[HSEsol] φ-AgIn2 (space group I4/mcm), Na substituting for In, 1 in 16: D(E) averaged from about 0.4 eV below to about 0.4 eV above E_F = 0.341 states/eV per atom